{"compound": "orthorhombic MnFe₄Ni", "space_group": "Amm2", "system": "(010) slab, t_film = 5.7 Å", "method": "LDA", "electronic DOS in a window of about ±0.2 eV centered on the Fermi energy [states/eV per atom]": 1.374, "DOS spin polarization near E_F [%]": -18.54, "maximum site-projected spin moment [μ_B]": 3.895}
{"compound": "orthorhombic TaVB₃", "space_group": "Cmcm", "system": "(001) slab, t_film = 9.1 Å", "method": "PBEsol", "electronic DOS in a window of about ±0.2 eV centered on the Fermi energy [states/eV per atom]": 0.315}
{"compound": "tetragonal Lu₂Cu₂In", "space_group": "P4/mbm", "system": "(100) slab, t_film = 10.9 Å", "method": "HSE06", "electronic DOS in a window of about ±0.2 eV centered on the Fermi energy [states/eV per atom]": 0.590}
{"compound": "Zr2C", "space_group": "R-3m", "method": "MS0", "electronic DOS in a window of about ±0.2 eV centered on the Fermi energy [states/eV per atom]": 0.535, "mean magnitude of the group velocity on the Fermi surface [10⁵ m/s]": 3.972}
{"compound": "hexagonal Co₄PtNi", "space_group": "P6/mmm", "method": "HSE12s", "remark": "doubtful: the cells may be in different spin or electronic states, so their differences needn't come from the stated change", "electronic DOS in a window of about ±0.2 eV centered on the Fermi energy [states/eV per atom]": 0.326, "DOS spin polarization near E_F [%]": -33.95, "maximum site-projected spin moment [μ_B]": 2.317}
{"compound": "YbHg₂", "system": "(112̄0) slab, thickness of about 10 Å, with substitution of the outermost Hg by Mg", "method": "TASK", "remark": "doubtful", "electronic DOS in a window of about ±0.2 eV centered on the Fermi energy [states/eV per atom]": 0.647}
{"compound": "Pd5Se2", "space_group": "C2/c", "system": "(001) surface, 8.2 Å film", "method": "HSE06", "electronic DOS in a window of about ±0.2 eV centered on the Fermi energy [states/eV per atom]": 0.386}
{"compound": "orthorhombic Sc₃Mn₂PdGe₃", "space_group": "Amm2", "system": "(010) slab, t_film = 16.9 Å", "method": "HSE03", "remark": "not the ground state", "electronic DOS in a window of about ±0.2 eV centered on the Fermi energy [states/eV per atom]": 0.373, "DOS spin polarization near E_F [%]": 13.52, "maximum site-projected spin moment [μ_B]": 4.123}
{"compound": "rhombohedral Fe", "space_group": "R3̄m", "system": "(0001) slab, t_film = 3.9 Å", "method": "HSE06", "electronic DOS in a window of about ±0.2 eV centered on the Fermi energy [states/eV per atom]": 1.009}
{"compound": "Mn₂Fe₃Co₂", "system": "(110) slab, ~11 Å thick, indexed on the ordered crystal's axes", "method": "EV93", "electronic DOS in a window of about ±0.2 eV centered on the Fermi energy [states/eV per atom]": 1.164, "DOS spin polarization near E_F [%]": 5.65, "maximum site-projected spin moment [μ_B]": 2.608}
{"compound": "V3Mo3Si2", "space_group": "R32", "system": "(10-10) surface, 9.7 Å film", "method": "HSE06", "electronic DOS in a window of about ±0.2 eV centered on the Fermi energy [states/eV per atom]": 0.504}
{"compound": "NbCo3Al2", "space_group": "P4/mmm", "method": "v2-sregTM", "electronic DOS in a window of about ±0.2 eV centered on the Fermi energy [states/eV per atom]": 0.489}